First-principles data

Calculations on the recoil ejection of MoF from the surface of F/Mo(110) at a coverage of 1.2 atoms/nm² (kick along the outward normal to the group MoF as a whole with ligands that it shared with its neighbours, which has 10 Mo-Mo and 2 F-Mo bonds to the surface and whose Mo lies 1.48 Å below the highest atom, 0.84 nm² cell at 0 K, one trajectory after a recoil of 9.008 eV) with r2SCAN molecular dynamics yield a height gain of the MoF after 14.63 fs of 0.55 Å, a height gain of the MoF after 29.58 fs of 1.06 Å, a height gain of the MoF after 45.95 fs of 1.55 Å, a height gain of the MoF after 62.73 fs of 2.00 Å, a height gain of the MoF after 84.95 fs of 2.52 Å and a height gain of the MoF after 111.1 fs of 3.03 Å.